r²SCAN predicts that orthorhombic CaAlO(BO3) [Ccc2] has a rms displacement at 298 K (Ca, a) of 0.083 Å, a rms displacement at 298 K (Ca, b) of 0.086 Å, a rms displacement at 298 K (Ca, c) of 0.093 Å, a rms displacement at 298 K (Al, a) of 0.083 Å, a rms displacement at 298 K (Al, b) of 0.086 Å and a rms displacement at 298 K (Al, c) of 0.067 Å.